Computed values

According to MACE-MPA-0 (machine-learned potential), neutral V_In (site 2 of 3) in ordered In0.75Al0.25As (R3m, no. 160) (32-atom cell, from the pure elements) has a formation enthalpy of 1.98 eV.
At the DFT (LDA) level, a neutral C vacancy (next to 1 Nb, 4 Ta and 1 Ti) in TiTaNbC3 (I4mm) (30-atom cell) shows a density of states within about 0.4 eV of the Fermi energy of 0.308 states/eV per atom.
At the DFT-r2SCAN level, Mg4SnPbO8 (F-43m, no. 216) (remark: doubtful: it includes the strain energy of another functional's geometry) shows an E_f of -2.30 eV/atom.
According to MACE-MPA-0 (machine-learned potential), a (010)-oriented Ba3Al2Si2 surface (Immm, no. 71) (7.5 Å film) has a surface energy per unit area of 0.65 J/m².
At the PBE+D3(BJ) level, a two-dimensional (2D) nanosheet of ordered In0.5Ga0.5Se (R3m, no. 160) (3 layers) shows an energy of cleavage of 0.32 J/m².
According to PBEsol+D3(BJ), a (0001)-oriented LiZn3 surface (P6_3/mmc, no. 194) (4.3 Å film) (remark: doubtful: it includes the strain energy of another functional's geometry) has a surface energy per unit area of 1.36 J/m².
At the DFT-PBEsol level, Bi substituting for Nb (next to 2 C and 4 N) in Hf2Nb2CN3 (Pm) (1 in 8) shows a ΔE_sub of 6.61 eV.
At the PET-OMat-S (machine-learned potential) level, the (11-20) surface of FePd (R-3m) (4.0 Å film) shows a surface energy per unit area of 1.73 J/m².
At the DFT-PBEsol level, a (001)-oriented rutile tungsten dioxide surface (P4_2/mnm, no. 136) (5.3 Å film) shows an average nearest-neighbor distance ⟨dNN⟩ of 1.906 angstrom, a slab thickness between the outermost nuclei of 3.897 angstrom and a minimum interatomic distance of 1.887 angstrom.
According to DFT-PBE, a (100)-oriented HfWO4 surface (Cmmm, no. 65) (10.2 Å film) has an average nearest-neighbor distance ⟨dNN⟩ of 1.978 angstrom, a slab thickness between the outermost nuclei of 9.556 angstrom and a minimum interatomic distance of 1.889 angstrom.
According to PBE+D3(BJ), SnPtS4 (P2/m, no. 10) has a bulk modulus B0 of 45 GPa.
At the SCAN level, a (010)-oriented SnSi2Ge3 surface (Imm2, no. 44) (18.0 Å film, hydrogen-capped) (remark: doubtful: it includes the strain energy of another functional's geometry) shows a surface energy referenced to the bulk and molecular H2 of 0.256 J/m².
At the DFT (LDA) level, ordered GaP0.8As0.2 (Cm, no. 8) shows a cell length a of 6.660 angstrom, a unit-cell parameter b of 3.845 angstrom and a unit-cell edge length c of 15.86 angstrom.
At the PET-OMAD-S+D3(BJ) (machine-learned potential) level, AsSbSeTe2 (R3m) shows an E_f of -0.12 eV/atom.
At the PET-OMat-S (machine-learned potential) level, the (10-10) surface of MnNbP2 (P-3m1) (11.3 Å film) shows a surface energy per unit area of 1.37 J/m².
At the DFT-r2SCAN level, the (11-20) surface of PtHg2GaPb2 (R-3m) (4.7 Å film) (remark: doubtful: it includes the strain energy of another functional's geometry) shows a surface energy per unit area of 0.41 J/m².
According to rev-vdW-DF2, ordered WS1.25Te0.75 (P3m1, no. 156) has a cell length a of 3.297 angstrom and a unit-cell edge length c of 26.13 angstrom.
According to DFT (LDA), the (001) surface of SnGe2 (C2/m) (5.4 Å film, hydrogen-capped) has an electron affinity of 3.53 eV.
According to DFT-PBE, neutral As_P in CuPt-ordered GaP0.5As0.5 (R3m, no. 160) (28-atom cell, from the pure elements) has a formation enthalpy of 0.13 eV.
According to DFT-r2SCAN, the (001) surface of rock-salt AgCl (Fm-3m) (10.9 Å film) has a computed minimum direct band gap of 2.724 eV. In the lab, bulk AgCl (Fm-3m) shows a smallest direct gap of 5.15 eV.
At the DFT-r2SCAN level, N substituting for O (next to 3 Mg and 1 Zn) in MgZn2O3 (P3m1) (1 in 12) shows a cell length a of 3.229 angstrom, a unit-cell edge length c of 7.936 angstrom, an average distance from the dopant site to its 4 nearest neighbors of 2.002 angstrom and a relative change in mean atomic volume of 0.883 %.
At the DFT-PBE level, RuFeCTe (Pmn21) shows a density of states within about 0.2 eV of the Fermi energy of 0.789 states/eV per atom, a DOS spin polarization near EF of -37.71 % and a largest local magnetic moment (spin contribution) of 1.573 μB.
According to DFT-PBE, Ni2Si (Pnma) has a density of states within about 0.4 eV of the Fermi energy of 0.421 states/eV per atom.
According to DFT-PBE, a neutral O interstitial in In2AlN3 (P3m1) (24-atom cell, from the pure elements) (remark: doubtful: it includes the strain energy of another functional's geometry) has a formation enthalpy of 0.01 eV.
At the DFT-r2SCAN level, SrPbHfTiO6 (Pmm2, no. 25) (remark: doubtful) shows a CBM effective mass of 0.84 m_0.
At the DFT-PBEsol level, chalcopyrite silver gallium sulfide (I-42d, no. 122) shows a cell length a of 5.650 angstrom, a unit-cell edge length c of 10.49 angstrom, a volumetric mass density of 4.796 g/cm³, an average nearest-neighbor distance ⟨dNN⟩ of 2.340 angstrom and a minimum interatomic distance of 2.287 angstrom. In the lab, it shows a = 5.763, c = 10.313 Å (single crystal, 298 K, X-ray diffraction) and a density of 4.702 g/cm³ (298 K).
According to PET-OMAD-S (machine-learned potential), L12 Au3Ag (Pm-3m) has an E_f of -0.04 eV/atom.
According to PET-OMat-S (machine-learned potential), ordered Si0.5Ge0.5 (R-3m, no. 166) has an average volume per atom of 22.0 Å³/atom.
At the DFT-PBE level, neutral In_As (next to 4 Al) in ordered In0.25Al0.75As (Amm2, no. 38) (32-atom cell, from the pure elements) shows a formation enthalpy of 3.00 eV.
At the DFT-PBE level, PtNiSi (I-4m2, no. 119) shows an average volume per atom of 14.2 Å³/atom.
At the RPBE level, Heusler CuAuZn2 (Fm-3m) shows a density of states within about 0.4 eV of the Fermi energy of 0.251 states/eV per atom.
At the DFT (LDA) level, neutral V_Ti (site 2 of 3) in ordered TiGe0.75Si1.25 (C2, no. 5) (36-atom cell) shows a density of states within about 0.4 eV of the Fermi energy of 0.424 states/eV per atom.